Calculated properties

We ran r2SCAN+rVV10 on Fe/Cu(110) (single adatom) (remark: the adatom is metastable, as it's lower once it enters or rearranges the surface) and found that its d$_{min}$(adatom–Cu) at the lowest-energy adsorption site is 2.36 Å, its h$_{ad}$ at the global-minimum site (zero at the clean surface's outermost atom) is 1.13 Å, its Bader charge q in the most favorable site is 0.33 e and its size of the adatom's Hirshfeld spin moment at its lowest-energy binding site is 3.23 Bohr magnetons.